{"formula": "MgCdSnF6", "sg": "#149", "xc": "r²SCAN", "non-SOC r2SCAN band gap [eV]": 3.53}
{"formula": "La3RuAl3Sn2", "sg": "#189", "xc": "r²SCAN", "interband part of Im ε(ω) at a photon energy of 0.5 eV": 23, "interband part of Im ε(ω) at a photon energy of 0.75 eV": 21, "interband part of Im ε(ω) at a photon energy of 1 eV": 21, "interband part of Im ε(ω) at a photon energy of 1.25 eV": 22, "interband part of Im ε(ω) at a photon energy of 1.5 eV": 18, "interband part of Im ε(ω) at a photon energy of 2 eV": 22}
{"formula": "La3Pd2Si3", "sg": "#63", "xc": "r²SCAN", "ωp [eV]": 2.04, "rms Fermi velocity ⟨v_F²⟩^(1/2) [×10⁵ m/s]": 2.78, "ρλ [×10⁻¹⁶ Ω m²]": 35.7, "lowest Drude plasma frequency [eV]": 1.40, "largest principal plasma frequency [eV]": 2.59, "figure of merit ρλ along the optimal transport axis [×10⁻¹⁶ Ω m²]": 24.3}
{"formula": "SrLaAuTe3", "sg": "#11", "xc": "r²SCAN+rVV10", "cell volume per atom [A^3/atom]": 33.2}
{"formula": "V5Al2H2", "sg": "#12", "xc": "r²SCAN", "average Bader charge of V [e]": 0.32, "average Bader charge of Al [e]": -0.08, "average Bader charge of H [e]": -0.71}
{"formula": "Cs2VI5Cl", "sg": "Cm", "xc": "r²SCAN+U+rVV10", "zz component of the Cs electric-field-gradient tensor in its principal axis system [×10²¹ V/m²]": -1.95, "asymmetry parameter of the electric field gradient at Cs": 0.88, "abs(CQ) for Cs [MHz]": 0.162, "highest NQR transition frequency for Cs [MHz]": 0.032, "zz component of the V electric-field-gradient tensor in its principal axis system [×10²¹ V/m²]": -5.06, "asymmetry parameter of the electric field gradient at V": 0.67}
{"formula": "Cs2Co2Mo3O12", "sg": "P212121", "xc": "r²SCAN+U", "density of states effective mass for electrons [m_e]": 11, "Nc at 300 K [cm⁻³]": 9.1e+20, "energy separation to the next conduction band of the same spin [eV]": 0.00, "hole DOS effective mass [m_e]": 18, "effective density of states in the valence band at 300 K [cm⁻³]": 1.9e+21, "energy separation to the next valence band of the same spin [eV]": 0.00}
{"formula": "CaMgPuN3", "sg": "#11", "xc": "r²SCAN", "transport spin polarization Pt [%]": 100}
{"formula": "AcAgHg", "sg": "P-6m2", "xc": "r²SCAN", "cell volume per atom [A^3/atom]": 27.9}
{"formula": "BaIn6Bi2", "sg": "#123", "xc": "r²SCAN+rVV10", "interband ε2 averaged over 800–2500 nm": 61}
{"formula": "YCuAgAl", "sg": "#216", "xc": "r²SCAN", "average QTAIM atomic volume of Y [Å^3]": 14.6, "average QTAIM atomic volume of Cu [Å^3]": 19.1, "average QTAIM atomic volume of Ag [Å^3]": 22.9, "average QTAIM atomic volume of Al [Å^3]": 16.2}
{"formula": "RbPdUS3", "sg": "#63", "xc": "r²SCAN+rVV10", "average electron effective mass [m_e]": 6.90}
{"formula": "Sc6AuZn3", "sg": "#11", "xc": "r²SCAN", "(ρλ)_max (worst transport axis) [×10⁻¹⁶ Ω m²]": 43.2}
{"formula": "Ca4SiP4", "sg": "#218", "xc": "r²SCAN", "linear pressure coefficient of Eg [meV/GPa]": -26.3, "computed volumetric deformation potential of the energy gap [eV]": 1.61, "computed direct-gap volume deformation potential aV [eV]": 1.61, "bulk modulus −V(∂P/∂V) [GPa]": 61.3}
{"formula": "C6H20CuN10", "sg": "#2", "xc": "r²SCAN+rVV10", "magnetization M [μ_B/atom]": 0.03}
{"formula": "Ag3Zn3Al2", "sg": "#12", "xc": "r²SCAN", "hyperbolic spectral bandwidth Δ(ħω) [eV]": 0.00, "interband ε2 averaged over 800–2500 nm": 58}
{"formula": "Ba2LaCu5S6", "sg": "#12", "xc": "HSE06", "computed minimum direct energy gap [eV]": 2.02, "computed Eg (with SOC) [eV]": 1.79}
{"formula": "Bi4CoFe3O12", "sg": "P1", "xc": "r²SCAN+U", "cell volume per atom [A^3/atom]": 12.4}
{"formula": "ordered AuSn0.5Ge0.5", "sg": "#166", "xc": "r²SCAN", "occupation n_4s per Ge atom": 1.8, "centre of gravity of the occupied Ge 4s states with respect to the Fermi energy [eV]": -8.26, "occupation n_4p per Ge atom": 2.7, "centre of gravity of the occupied Ge 4p states with respect to the Fermi energy [eV]": -3.65}
{"formula": "Ti3Co4Cu", "sg": "#166", "xc": "r²SCAN", "ΔHf [eV/atom]": -0.28}
{"formula": "URu4B4", "sg": "#142", "xc": "r²SCAN", "ΔHf [eV/atom]": -0.49}
{"formula": "ScZr", "sg": "#63", "xc": "r²SCAN", "ΔHf [eV/atom]": 0.00}
{"formula": "Sr3Rh2Au2Ge4", "sg": "Immm", "xc": "r²SCAN", "CIELAB lightness": 75, "a*": 1, "b* coordinate in CIELAB colour space": 6, "C*ab": 6}
{"formula": "HfPd8Ga2", "sg": "C2/m", "xc": "r²SCAN", "ΔHf [eV/atom]": -0.61}